DFT results

GaAlSi2As2 (space group P63mc)
functional: r²SCAN+rVV10
largest principal effective mass of holes: 0.83 m_0
separation ΔE between the top valence band and the next lower band at the hole band edge: 0.00 eV
minimum splitting between the top two valence bands near the VBM: 0.00 eV
magnitude of the exchange splitting of the valence band edge: 0.00 eV

ScGeS3 (space group P-31m)
functional: r²SCAN+rVV10
largest principal effective mass of holes: 1.91 m_0
separation ΔE between the top valence band and the next lower band at the hole band edge: 1.10 eV
minimum splitting between the top two valence bands near the VBM: 0.74 eV
magnitude of the exchange splitting of the valence band edge: 0.00 eV